Simulation summary

H interstitial in amorphous In-Si-Zn-O (In:Si:Zn = 3:1:2) (145-atom model no. 3) was studied in HSE06 (relaxed in HSE06) + transition-state theory with r2SCAN prefactors (remark: a learned potential made the glass; the activation energy is too high, to judge by measurements on In-Ga-Zn oxides), where its log D (base 10, D in cm²/s) for the +1 charge state at 100 °C equals -17.1, its log D (base 10, D in cm²/s) for the +1 charge state at 200 °C equals -13.9, its log D (base 10, D in cm²/s) for the +1 charge state at 300 °C equals -11.8 and its log D (base 10, D in cm²/s) for the +1 charge state at 400 °C equals -10.3.

SiC (F-43m) (fully relaxed (001)[100] shear deformation) was studied in RPBE (remark: not checked against measurements; the crystal gives way abruptly), where its engineering shear strain γ_m corresponding to the stress maximum equals 35.9 %.

Within RPBE//r2SCAN+rVV10, the removal of one surface atom as AgO(g) on bare Ag(100) following oxygen adsorption, 6.0 × 10¹⁴ cm⁻² O added (surface area of 1.33 nm² per cell) (remark: not checked against measurements; an upper bound) is found to have an energy of removal at the most favourable site found, using surface ligands where any are needed of 2.55 eV.

A Hf atom (bonded to 4 O, and to 2 O of the surface) of intact adsorbed Hf(OMe)4 on OH-terminated m-ZrO2(-111) (4.5 bridging OH nm⁻²) (adsorbate coverage of 0.75 per nm²) was studied in PBEsol ΔSCF on r2SCAN+rVV10 geometries (remark: not checked against measurements; a bond of the surface opens; less sure for a transition metal in a compound), where its Hf 4f7/2 XPS binding-energy shift relative to the Hf with 4 O neighbours in gas-phase Hf(OMe)4 equals -0.62 eV.

The recoil ejection of O from the surface of chlorinated monoclinic HfO2(-111) bearing 2.3 terminal Cl/nm² and 6.9 μ-Cl/nm² (T = 0 K, cell area A = 1.31 nm², E_recoil = 13.65 eV, outward and ⊥ surface, O bound to 4 substrate Hf atoms, height −3.14 Å relative to the topmost atom, single trajectory) was studied in r2SCAN molecular dynamics, where its elevation of O relative to its starting height at an elapsed time of 40.7 fs equals 3.55 Å, its elevation of O relative to its starting height at an elapsed time of 49.42 fs equals 4.08 Å, its elevation of O relative to its starting height at an elapsed time of 57.36 fs equals 4.52 Å, its elevation of O relative to its starting height at an elapsed time of 67.59 fs equals 5.04 Å, its elevation of O relative to its starting height at an elapsed time of 77.73 fs equals 5.56 Å and its elevation of O relative to its starting height at an elapsed time of 87.86 fs equals 6.08 Å.

Within RPBE on r2SCAN geometries, the recoil ejection of Nb from the surface of pristine NbN(100) (niobium at a depth of 0.35 Å from the slab's highest atom, attached through 5 Nb–N bonds, recoiling perpendicularly outward, 0 K, 0.78 nm² cell) (remark: not checked against measurements) is found to have an unrelaxed removal energy of neutral Nb (all atoms fixed) of 8.32 eV.

Within r²SCAN, defect complex of N_O and F near the interface of amorphous Al2O3 on amorphous InGaZnO4 (depth in a-InGaZnO4 = 6.5 Å, relative to interface 1) (remark: one site in one model; shallow levels aren't counted; includes a wider rearrangement of the stack; its depth differs with its charge) is found to have an energetically favored charge state with the Fermi level at the top of the valence band of amorphous InGaZnO4 of 6 e.

a missing oxygen atom with 2 added hydrogen atoms near the interface of o-Hf0.5Zr0.5O2(100) on a-Al2O3 (depth in a-Al2O3 = 0.0 Å, relative to interface 1) was studied in r²SCAN (remark: one site in one model; a lower structure may be missing; binding against interstitial H probably comes from the glass's unlike sites, not an attraction; not checked against measurements), where its binding energy (positive if bound) relative to 2 separate atoms of interstitial H 6.5 Å into the orthorhombic Hf0.5Zr0.5O2 (Fermi level at mid-gap of orthorhombic Hf0.5Zr0.5O2) equals 0.93 eV.

Within HSE, H interstitial in amorphous In-Si-O (In:Si = 5:1) (155-atom model no. 4) (remark: a learned potential made the glass; the activation energy is too high, to judge by measurements on In-Ga-Zn oxides) is found to have a percolation threshold energy for long-range hopping above the most stable site, charge state +1 of 1.36 eV.

Within HSE, the H_i–Ti_Al center in wurtzite AlN (P63mc) (net magnetization 1 μB (q = +1), 0 μB (q = 0), metastable geometry for q = 0) (remark: one charge is never the lowest (negative U); a lower electronic state was found; such barriers missed their lab check, and real ones can be far lower) is found to have a classical e⁻ capture barrier (CCD curve crossing, q_initial = +1) of 0.00 eV and a Marcus barrier for electron capture in charge state +1 of 0.00 eV.

Within GGA-PBEsol, Pca2₁ Hf0.5Zr0.5O2 with Al on 12.5% and Mo on 6.25% of the cation sites (unstressed, disorder represented by a single Hf13Zr13Al4Mo2O64 quasirandom cell) (remark: not checked against measurements; uncertain, as one strain is very soft) is found to have a bulk modulus (Voigt–Reuss–Hill average) of 153 GPa and a shear modulus (Voigt–Reuss–Hill average) of 75 GPa.

The etch step (*AsH)(*F)GaF2 → the surface without it + GaF3(g) (GaF3 leaving; once the site has reacted with 3 HF) on bare GaAs(110) (1.35 nm² cell) was studied in r2SCAN+rVV10 (remark: it's only for a move to another site; the saddle may be that of another motion; so low a frequency is only rough), where its lower bound on the imaginary frequency of the transition state equals 67 cm⁻¹.

A Ga atom (bonded to 5 O; to 4 O without the defect; 3.91 Å from the defect) at interstitial H (charge -1; as a hydroxyl; nearest metals Ga at 2.5 Å, In at 2.7 Å, Ga at 2.7 Å, Ga at 2.9 Å and Ga at 2.9 Å) in amorphous ternary oxide containing indium and gallium in a mole ratio of 1 to 5 was studied in r²SCAN (remark: not checked against measurements; a learned potential made the glass; metals trap two of the electrons, and in HSE06 such forms are almost never as stable as charge +1; without the cell's charged background, about 0.2 eV higher per unit of positive charge; with the core hole its sign may differ), where its Ga 1s BE shift (initial state only) vs. mean Ga BE of the defect-free film equals 0.26 eV and its initial-state Ga 1s core-level binding energy shift relative to the same atom in the defect-free structure equals 0.11 eV.

Within r²SCAN, an O atom (bonded to 3 In and 1 Zn at 2.04 to 2.28 Å) in amorphous ternary oxide containing indium and zinc in a mole ratio of 5 to 1 (quenched sample no. 7, free of defects) (remark: such values missed their lab check; a learned potential made the glass; the sign means little, as η is near 1) is found to have a ¹⁷O NMR quadrupolar coupling parameter C_Q of -3.36 MHz and an asymmetry η_Q of the quadrupole coupling tensor of 0.91.

atomic N adsorbed on β-Si3N4(0001) with 6.0 Si-H and 6.0 NH per nm² (coverage 0.67 per nm², reacted: NH (with H from the surface, on Si)) was studied in RPBE-D3//r2SCAN+rVV10 (remark: not checked against measurements; other products may be lower), where its energy of reactive adsorption from the gas phase, negative for exothermic adsorption equals -3.98 eV.

Within r2SCAN+rVV10, initially bare NiSi(010), in the setting Pnma, whose b is the shortest axis, after adsorbing 28.3 F per nm² (1.13 nm² cell) (remark: a rebuilt layer, which a real surface needn't reach; from a provisional projection; the starting surface has a lower form) is found to have a mean F-Si ICOHP for added F bonded to 1 Si of -8.99 eV and an ICOBI bond index of the F–Si bonds, averaged over added F with Si coordination number 1 of 0.68.

One Ar atom in amorphous LaAlO3 (at one cell's lowest site, centred 2.37 Å from the nearest atom of the undisturbed glass, closest contact Ar to O 2.74 Å, at rest) was studied in r2SCAN+rVV10 (remark: a learned potential made the glass), where its net charge on the Ar atom by Bader partitioning equals -0.03 e, its maximum displacement magnitude among the glass matrix atoms equals 0.40 Å and its strain energy stored in the glass equals 0.24 eV.

The reaction B-O-H* + SiCl4 → B-O-SiCl3* + HCl (next cycle's ligand exchange; following O-H* + BCl3 → O-BCl2* + HCl and then O-BCl2* + H2O → O-BCl(OH)* + HCl and then O-BCl(OH)* + H2O → O-B(OH)2* + HCl; the grafted B is bonded to one O of the surface) on low-cristobalite SiO2(101) carrying 4.9 single (Q³) SiOH groups per 100 Å² (in-plane supercell area of 1.63 nm²) was studied in RPBE//r2SCAN+rVV10 (remark: r2SCAN+rVV10 missed its lab check on barriers), where its ΔE‡ relative to the adsorbed reactants equals 1.11 eV, its energy of the transition state with respect to the infinitely separated reactants equals 1.40 eV, its ΔE‡_rev (adsorbed products → TS) equals 1.30 eV and its largest energy rise from any state to any later state along the reaction coordinate, including product desorption equals 1.40 eV.

Within HISS, the Sb_Si–C_Si center in diamond cubic Si (Fd-3m) (total magnetic moment 1 μB for q = 0 and 0 μB for q = -1) is found to have a total mass-weighted distortion ΔQ (0/-1) of 1.43 amu^½ Å and a maximum ionic displacement between the 0 and -1 charge states of 0.24 Å.

A Ta_Al center in α-Al2O3 (R-3c) (charge -1, spin 3/2, about C3 symmetry, nucleus: Ta with 6 O at 2.11 to 2.16 Å, part of the defect and with the most spin) was studied in PBEsol on HSE06 geometries (remark: transition-metal guests' couplings missed their lab check; much of the isotropic part may be the PAW potential's error; the PAW potential made test molecules' isotropic parts too large; the orbital term is left out, and may be large; the isotropic part lacks core polarization), where its A_iso(¹⁸¹Ta) equals -277 MHz.

An O atom (neighbours Ga at 1.77 Å (which has 4 O), Ga at 1.90 Å (5 O), Ga at 1.97 Å (6 O); 2.58 Å from the defect) at interstitial H (charge -1; as H on metal; nearest metals Ga at 1.6 Å, Ga at 2.0 Å, Ga at 3.1 Å, Ga at 3.6 Å and Ga at 3.6 Å) in Ga2O3 (amorphous) was studied in LAK on r2SCAN geometries (remark: such values missed their lab check; a learned potential made the glass; usually not the lowest form at this charge), where its ¹⁷O NMR quadrupolar coupling parameter C_Q equals 4.73 MHz and its asymmetry η_Q of the quadrupole coupling tensor equals 0.68.

interstitial B at the (114)[1-10] symmetric tilt grain boundary in C11b WSi2 (1 solute atom per 0.82 nm²) was studied in GGA-PBEsol (remark: not checked against measurements), where its ΔE_seg for the preferred segregation site, vs an interstitial site in bulk WSi2 (<0 = bound) equals -1.87 eV.

An O atom (bonded to 2 In and 1 Ga; 2.74 Å from the defect) at interstitial H (charge -1; as H on metal; nearest metals In at 1.7 Å, Ga at 2.4 Å, Ga at 2.9 Å, In at 2.9 Å and In at 3.2 Å) in amorphous In-Ga-Zn oxide (In:Ga:Zn = 3:1:1) was studied in r²SCAN (remark: not checked against measurements; a learned potential made the glass; usually not the lowest form at this charge; without the cell's charged background, about 0.2 eV higher per unit of positive charge; with the core hole its sign may differ), where its O 1s BE shift (initial state only) vs. mean O BE of the defect-free film equals -0.40 eV and its initial-state O 1s core-level binding energy shift relative to the same atom in the defect-free structure equals -0.43 eV.

Within harmonic transition-state theory on optB88-vdW//rev-vdW-DF2, the reaction HfCp2* → Hf(Cp)* + (Cp)* on Si-terminated HfSi(210) (axes b < c < a) (remark: the same calculation in rev-vdW-DF2 missed its lab check on barriers; DFT didn't follow the whole path) is found to have a decadic logarithm of the forward rate coefficient in s⁻¹ at 200 °C of 7.2, a decadic logarithm of the forward rate coefficient in s⁻¹ at 300 °C of 8.3, a decadic logarithm of the forward rate coefficient in s⁻¹ at 400 °C of 9.1 and a lg(k_rev/s⁻¹) at 300 °C, site-normalised, unit coverages of 5.5.

Within RPBE on r2SCAN geometries, Ag diffusion by exchange with a vacancy in Ni3Si (Pm-3m) (Ni-site substitutional–vacancy pair, vacancy also on the Ni site) (remark: not checked against measurements) is found to have an E_b(solute–vacancy), with E_b > 0 for attraction of 0.34 eV.

Ni2Si (Pnma) (Co2Si prototype, b < a < c setting, pure shear stress on (101) along [010], other strains free to relax) was studied in RPBE, where its true shear stress at a shear strain of 18.8% equals 8.24 GPa, its true shear stress at a shear strain of 21% equals 8.06 GPa and its true shear stress at a shear strain of 24.5% equals 5.91 GPa.

Within r²SCAN, a Zn atom (bonded to 4 O; 3.89 Å from the defect) at an O vacancy with one H 2.1 Å away (charge -1; as H on metal; the missing O was bonded to 2 Ga and 1 Zn; the metals nearest to the vacant site are Ga at 1.4 Å, Ga at 1.4 Å, Zn at 2.1 Å, In at 3.1 Å and Zn at 3.1 Å) in amorphous InGaZnO_x (In/Ga/Zn molar ratio 1/1/2) (remark: such values missed their lab check; a learned potential made the glass; metals trap two of the electrons, and in HSE06 such forms are almost never as stable as charge +1; the sign means little, as η is near 1) is found to have a C_Q (e²qQ/h) of ⁶⁷Zn of -17.4 MHz and an asymmetry η_Q of the quadrupole coupling tensor of 0.95.

the gas-phase dissociative ionization e⁻ + ZrCp(NH2)2 → ZrCp(NH2) + NH2⁺ + 2 e⁻ was studied in CCSD(T)//ωB97X-D3(BJ) (remark: not checked against measurements), where its 0 K thermochemical threshold energy equals 15.52 eV.

Within LAK on r2SCAN geometries, a Ga atom (bonded to 4 O; 3.23 Å from the defect) at interstitial H (charge -1; as a hydroxyl; nearest metals Ga at 2.4 Å, Ga at 2.5 Å, Ga at 2.8 Å, In at 2.9 Å and In at 3.2 Å) in amorphous ternary oxide containing indium and gallium in a mole ratio of 1 to 2 (remark: such values missed their lab check; a learned potential made the glass; metals trap two of the electrons, and in HSE06 such forms are almost never as stable as charge +1; includes a lasting rearrangement of the glass) is found to have a quadrupole interaction constant C_Q of the ⁷¹Ga nucleus of -13.6 MHz.

Within GGA-PBEsol, Zn-substituted polar orthorhombic ZrO2 with Zn on 3.12% of cation sites and 1.56% of the O sites vacant to compensate it ((001) film, in-plane biaxial strain +2%, a single quasi-random Zr31ZnO63 configuration, best (lowest) unconstrained path found for reversing P in 32 f.u.) (remark: not checked against measurements; the path passes a structure below both polar states) is found to have a polarization switching barrier of 10.7 meV per formula unit.

An ordered monolayer of the phosphonic acid C12H27O3P (R-PO(OH)2 → RPO3* + H2, R = dodecyl) on bare (111)-oriented iridium surface (packing density 5.24 molecules/nm², 1 per supercell) was studied in BEEF-vdW on rev-vdW-DF2 geometries (remark: this kind of calculation missed its lab check; such changes were mostly too negative), where its work function shift ΔΦ on coating equals -1.83 eV.

Within r²SCAN, In-substituted diamond (Fd-3m, In/(In+C) = 3.12%, In content 5.5×10²¹ cm⁻³) (neutral dopants arranged periodically, fixed undoped r2SCAN cell, without spin-orbit interaction) (remark: not checked against measurements; its carriers are neither clearly free nor bound; the valence band edge is ill-defined) is found to have a theoretical Ē_IB − E_VBM of the lowest in-gap impurity band of 0.25 eV, a theoretical minimum energy of the lowest impurity band in the band gap, measured from the valence band maximum of -0.01 eV, a theoretical top of the lowest impurity band in the gap above the valence band edge of 1.48 eV, a filling of the lowest impurity band in the gap of 97 %, a fraction on In of the lowest impurity band in the gap of 29 % and an In-neighbor fraction of the lowest IB in the gap of 38 %.